Simulation summary

When Ac4TeSeS4 in P21/m, #11 is calculated with r2SCAN+rVV10, the net magnetic moment is 0.00 μB/atom. We ran r2SCANh on Li7Au2Ta15O44 in P1, #1 and found that its net magnetic moment is 0.00 μB/atom. We ran r2SCAN on Sc3Hf2TiC4 in P3m1, #156 and found that its net magnetic moment is 0.00 μB/atom. When Sc2ZrWRu4 in R-3m, #166 is calculated with r2SCAN, the net magnetic moment is 0.00 μB/atom. When Al2GeS2 in P-3m1 is calculated with r2SCAN+D4, the net magnetic moment is 0.00 μB/atom. When LuHf2ZrN5 in Cm is calculated with r2SCAN, the net magnetic moment is 0.00 μB/atom. When Th3Te in Cmcm, #63 is calculated with r2SCAN, the net magnetic moment is 0.00 μB/atom. We ran r2SCAN on Mg2CdF6 in P42/mnm and found that its net magnetic moment is 0.00 μB/atom. When Ga2HfSe4 in P3m1, #156 is calculated with HSE06, the net magnetic moment is 0.00 μB/atom. When CaWO4 in Pbcn, #60 is calculated with r2SCAN, the net magnetic moment is 0.00 μB/atom. When NaPtGa2 in R-3m is calculated with r2SCAN+rVV10, the net magnetic moment is 0.00 μB/atom. When Ba4Sc2Si2O11 in R-3m, #166 is calculated with HSE06, the net magnetic moment is 0.00 μB/atom. We ran r2SCAN on Hf3Os2AuHg in Cmmm and found that its net magnetic moment is 0.00 μB/atom. When LiTiTa3N5 in C2/m, #12 is calculated with r2SCAN, the net magnetic moment is 0.00 μB/atom. When CsTaN2 in I-42d is calculated with r2SCAN, the net magnetic moment is 0.00 μB/atom. We ran r2SCAN on Na7ZnAlSi3O12 in P1, #1 and found that its net magnetic moment is 0.00 μB/atom.